DFT results

1. ReAg2Cl6 (R-3), sheet, 1 layer: rev-vdW-DF2 calculated band gap 0.7 eV